Calculated properties

[r2SCAN + transition-state theory with r2SCAN vibrations] Al-Hf compound Al3Hf [I4/mmm], 0.2 at.% excess Hf, D022 structure (remark: this method missed its lab check on diffusion in compounds; a lower path may exist): local Arrhenius slope −kB ∂ln D/∂(1/T) at 300 °C for net-transport, non-tracer D of Al along c = 2.60 eV, log₁₀(Dc / cm² s⁻¹) for net Al transport at 100 °C (non-tracer) = -35.9, log₁₀(Dc / cm² s⁻¹) for net Al transport at 300 °C (non-tracer) = -23.6, log₁₀(Dc / cm² s⁻¹) for net Al transport at 400 °C (non-tracer) = -20.2, Arrhenius pre-exponential term for net Al transport diffusivity along [001], not tracer diffusivity = 0.2 cm²/s, activation volume for net-transport (non-tracer) diffusion of Al along the c axis = 0.41 atomic volumes